The (100) face of Ti<sub>2</sub>RuCoSi<sub>2</sub> (Pmn2<sub>1</sub>) (3.8 Å thick film) was studied in DFT-r2SCAN, where its mean distance to the nearest neighbour equals 2.272 Å, its distance between the film's outermost nuclei equals 2.538 Å and its shortest distance between two atoms equals 2.217 Å.
Within DFT-PBEsol, the (100) face of MnCo<sub>5</sub>Zn<sub>2</sub> (I4/mmm) (10.0 Å thick film) is found to have a mean distance to the nearest neighbour of 2.369 Å, a distance between the film's outermost nuclei of 8.344 Å and a shortest distance between two atoms of 2.295 Å.
The (010) face of Au<sub>4</sub>InSn<sub>2</sub> (Pbam) (5.2 Å thick film) was studied in DFT-r2SCAN, where its mean distance to the nearest neighbour equals 2.644 Å, its distance between the film's outermost nuclei equals 4.125 Å and its shortest distance between two atoms equals 2.629 Å.
The (101) face of Ti<sub>3</sub>Nb<sub>2</sub>Ru<sub>5</sub> (P4/mmm) (9.0 Å thick film) was studied in DFT-r2SCAN, where its mean distance to the nearest neighbour equals 2.579 Å, its distance between the film's outermost nuclei equals 8.077 Å and its shortest distance between two atoms equals 2.488 Å.
The (100) face of Ta<sub>4</sub>W<sub>4</sub>Mo<sub>3</sub> (C2/m) (14.3 Å thick film) was studied in DFT-r2SCAN, where its mean distance to the nearest neighbour equals 2.673 Å, its distance between the film's outermost nuclei equals 12.72 Å and its shortest distance between two atoms equals 2.578 Å.
Within DFT-r2SCAN, the (101) face of TaPd<sub>5</sub>Al<sub>4</sub> (P4/mmm) (11.6 Å thick film) is found to have a mean distance to the nearest neighbour of 2.584 Å, a distance between the film's outermost nuclei of 11.30 Å and a shortest distance between two atoms of 2.518 Å.
The (11-20) surface of WC-type HfS (P-6m2) (11.7 Å film) was studied in DFT-r2SCAN, where its mean distance to the nearest neighbour equals 2.572 Å, its distance between the film's outermost nuclei equals 10.43 Å and its shortest distance between two atoms equals 2.528 Å.
The (001) face of YAu<sub>2</sub> (I4/mmm) (13.4 Å thick film) was studied in DFT-r2SCAN, where its mean distance to the nearest neighbour equals 2.992 Å, its distance between the film's outermost nuclei equals 11.94 Å and its shortest distance between two atoms equals 2.976 Å.
Within DFT-HSE06, the (11-20) face of GaAl<sub>3</sub>BAs<sub>5</sub> (R3m) (5.8 Å thick film) is found to have a mean distance to the nearest neighbour of 2.291 Å, a distance between the film's outermost nuclei of 4.584 Å and a shortest distance between two atoms of 1.736 Å.
Within DFT-PBEsol, a (001) film of TiNiCu<sub>2</sub> (~10 Å slab cut parallel to {001} of the tetragonal parent structure, with Co occupying the outermost Cu sites) is found to have a mean distance to the nearest neighbour of 2.471 Å, a height between the outermost atoms of 8.883 Å and a distance from a replaced site to the nearest atom of the rest of the film of 2.450 Å.
The (10-11) face of Ti<sub>2</sub>Ni<sub>2</sub>Zn<sub>3</sub> (R-3m) (10.7 Å thick film) was studied in DFT-r2SCAN, where its mean distance to the nearest neighbour equals 2.377 Å, its distance between the film's outermost nuclei equals 9.593 Å and its shortest distance between two atoms equals 2.238 Å.
Within DFT-r2SCAN, the (100) surface of TiNi2Cu (Pmmn) (4.2 Å film) is found to have a mean distance to the nearest neighbour of 2.402 Å, a distance between the film's outermost nuclei of 2.215 Å and a shortest distance between two atoms of 2.367 Å.
Within DFT-HSE06, the (100) face of CrBO<sub>4</sub> (I-4) (4.6 Å thick film) is found to have a mean distance to the nearest neighbour of 1.491 Å, a distance between the film's outermost nuclei of 2.254 Å and a shortest distance between two atoms of 1.422 Å.
Within rVV10, a sheet of SnPt<sub>3</sub>S<sub>4</sub>Se<sub>4</sub> (Cm) (2 ML) is found to have a mean distance to the nearest neighbour of 2.491 Å, a height between the outermost atoms of 8.558 Å and a mean spacing of the layers of 5.453 Å.
The (110) surface of Tl2GeF6 (Fm-3m) (9.0 Å film) was studied in DFT-r2SCAN, where its mean distance to the nearest neighbour equals 2.054 Å, its distance between the film's outermost nuclei equals 8.375 Å and its shortest distance between two atoms equals 1.794 Å.
Within DFT-r2SCAN, the (10-10) face of Mg<sub>4</sub>Pd<sub>2</sub>Ag<sub>3</sub> (P-3m1) (11.7 Å thick film) is found to have a mean distance to the nearest neighbour of 2.706 Å, a distance between the film's outermost nuclei of 10.43 Å and a shortest distance between two atoms of 2.542 Å.
The (11-20) face of Na<sub>2</sub>SrO<sub>2</sub> (P-3m1) (7.5 Å thick film) was studied in DFT-HSE06, where its mean distance to the nearest neighbour equals 2.293 Å, its distance between the film's outermost nuclei equals 5.778 Å and its shortest distance between two atoms equals 2.213 Å.
The (100) surface of NbVB (I4/mmm) (4.9 Å film) was studied in DFT-r2SCAN, where its mean distance to the nearest neighbour equals 2.303 Å, its distance between the film's outermost nuclei equals 3.650 Å and its shortest distance between two atoms equals 2.182 Å.
The (11-20) face of Ti<sub>3</sub>Pt<sub>2</sub>NiGe<sub>3</sub> (P3m1) (6.2 Å thick film) was studied in DFT-r2SCAN, where its mean distance to the nearest neighbour equals 2.445 Å, its distance between the film's outermost nuclei equals 4.486 Å and its shortest distance between two atoms equals 2.347 Å.
The (11-20) face of delta-Pd<sub>2</sub>Al<sub>3</sub> (P-3m1) (6.3 Å thick film) was studied in DFT-r2SCAN, where its mean distance to the nearest neighbour equals 2.519 Å, its distance between the film's outermost nuclei equals 4.264 Å and its shortest distance between two atoms equals 2.502 Å.
The (11-20) face of CaScCu<sub>2</sub>Ga<sub>2</sub> (P-3m1) (8.6 Å thick film) was studied in DFT-r2SCAN, where its mean distance to the nearest neighbour equals 2.610 Å, its distance between the film's outermost nuclei equals 6.578 Å and its shortest distance between two atoms equals 2.435 Å.
The (11-20) surface of CaPtGa (P-6m2) (10.7 Å film) was studied in DFT-r2SCAN, where its mean distance to the nearest neighbour equals 2.650 Å, its distance between the film's outermost nuclei equals 8.695 Å and its shortest distance between two atoms equals 2.395 Å.
Within DFT-r2SCAN, the (101) face of Ti<sub>4</sub>Rh<sub>5</sub>Al (P4/mmm) (11.5 Å thick film) is found to have a mean distance to the nearest neighbour of 2.539 Å, a distance between the film's outermost nuclei of 10.93 Å and a shortest distance between two atoms of 2.457 Å.
Within DFT-r2SCAN, the (010) face of Sc<sub>3</sub>FeC<sub>4</sub> (Immm) (10.8 Å thick film) is found to have a mean distance to the nearest neighbour of 1.829 Å, a distance between the film's outermost nuclei of 9.790 Å and a shortest distance between two atoms of 1.332 Å.
Within DFT-r2SCAN, the (010) face of Ca<sub>2</sub>PdCuAl<sub>4</sub> (Amm2) (8.3 Å thick film) is found to have a mean distance to the nearest neighbour of 2.641 Å, a distance between the film's outermost nuclei of 6.351 Å and a shortest distance between two atoms of 2.479 Å.
Within DFT-HSE06, the (100) face of CASN (CaAlSiN<sub>3</sub>) (P2<sub>1</sub>) (9.8 Å thick film) is found to have a mean distance to the nearest neighbour of 1.861 Å, a distance between the film's outermost nuclei of 8.226 Å and a shortest distance between two atoms of 1.715 Å.
The (010) face of K<sub>2</sub>TlBr<sub>3</sub> (Immm) (13.1 Å thick film) was studied in DFT-HSE06, where its mean distance to the nearest neighbour equals 3.270 Å, its distance between the film's outermost nuclei equals 10.06 Å and its shortest distance between two atoms equals 3.196 Å.
Within DFT-r2SCAN, the (010) face of ordered PtGe<sub>0.5</sub>Si<sub>0.5</sub> (Pmc2<sub>1</sub>) (12.0 Å thick film) is found to have a mean distance to the nearest neighbour of 2.424 Å, a distance between the film's outermost nuclei of 10.71 Å and a shortest distance between two atoms of 2.330 Å.
Within DFT-HSE06, the (101) face of AuGaSe<sub>2</sub> (P4<sub>2</sub>/m) (8.8 Å thick film) is found to have a mean distance to the nearest neighbour of 2.379 Å, a distance between the film's outermost nuclei of 8.445 Å and a shortest distance between two atoms of 2.249 Å.
The (11-20) face of Co<sub>3</sub>Ag (P-6m2) (7.7 Å thick film) was studied in DFT-PBEsol, where its mean distance to the nearest neighbour equals 2.395 Å, its distance between the film's outermost nuclei equals 7.201 Å and its shortest distance between two atoms equals 2.297 Å.
The (100) surface of Nb8Co (I4/mmm) (9.6 Å film) was studied in DFT-PBEsol, where its mean distance to the nearest neighbour equals 2.655 Å, its distance between the film's outermost nuclei equals 7.825 Å and its shortest distance between two atoms equals 2.477 Å.
The (110) surface of FeIrCo4 (Pmmm) (6.2 Å film) was studied in DFT-PBEsol (remark: not the ground state), where its mean distance to the nearest neighbour equals 2.450 Å, its distance between the film's outermost nuclei equals 4.144 Å and its shortest distance between two atoms equals 2.404 Å.